AlGa3Sb4 [Pmm2], +1.5% strain along [010], no Poisson relaxation
functional: HSE06@PBE
calculated min. direct gap: 0.814 eV

AlGaN2 [P3m1], (0001) in-plane biaxial strain of -0.5%
functional: PET-OMat-S (machine-learned potential)
elastic strain energy: 0.751 meV atom⁻¹
half-trace of the in-plane stress tensor (compression negative): -2.175 GPa

MoWS4, isolated sheet, biaxially strained in plane by -1%
functional: HSE
E_vac − E_CBM: 3.93 eV

Al2LuLaO6 [R32]
functional: HSE06@PBE
calculated min. direct gap: 7.063 eV

MoHfO5 [Pm], +3% (001) biaxial strain, out-of-plane dimension fixed
functional: GGA-PBE
mean nearest-neighbour distance: 1.904 Å
shortest Hf–neighbor distance in the first coordination shell: 1.998 Å
maximum first-shell bond length around hafnium: 2.414 Å

CrCo2Si [Fm-3m]
functional: GGA-PBEsol
density of states within about 0.2 eV of the Fermi energy: 0.569 states/eV per atom
⟨vF⟩: 1.894 10⁵ m/s
spin polarization around the Fermi energy: 98.79 %
largest atomic spin magnetic moment: 1.966 μ_B

VNbTiN3 [Imm2]
functional: PET-OMat-S (machine-learned potential)
formation energy per atom: -1.23 eV atom⁻¹

GeSiN2O [Cm], (001) in-plane biaxial strain of -1.5%
functional: GGA-PBE
volume per atom: 12.7 Å^3/atom